First-principles data

MACE-MPA-0 (machine-learned potential) predicts that IrCo2Pt2 [P4/n] has a c44 of 131.2 GPa, a polycrystalline Poisson's ratio ν (Hill average) of 0.311, a vL (polycrystal) of 4.888 km s⁻¹, a transverse acoustic velocity vT in polycrystalline form of 2.558 km s⁻¹ and a Debye temperature from elastic constants of 355.8 K. r2SCAN predicts that Hg2GeTe4 [I-4] (-1% biaxial strain in the (100) plane) has an elastic strain energy of 0.838 meV/atom and a mean in-plane normal stress in the tension-positive convention of -0.368 GPa. LDA gives RbCo2Se2 [I4/mmm] a net magnetic moment μ of 0.28 μB per atom. HSE06 predicts that CsZnCdBO3Cl2 [R3] (at 1.5 GPa) has an atomic volume of 23.9 A^3/atom. r2SCAN gives PtNi2Cu2Al5 [P4mm] a c33 of 182.0 GPa, a c44 of 111.0 GPa, a polycrystalline Poisson's ratio ν (Hill average) of 0.347, a vL (polycrystal) of 5.619 km s⁻¹, a transverse acoustic velocity vT in polycrystalline form of 2.721 km s⁻¹ and a Debye temperature from elastic constants of 389.8 K. HSE06+D3 predicts that GeCl4 [C2/c] has a conduction-band effective mass of 1.01 m_0. MS1 predicts that Ag2AuAl [P4/mmm] has a N(E) within ~0.2 eV of EF of 0.258 states/eV per atom and a Fermi-surface average of vF of 9.945 10⁵ m/s. EAM (force field) predicts that Pt3Ag5 [R-3m] has an atomic volume of 15.5 A^3/atom.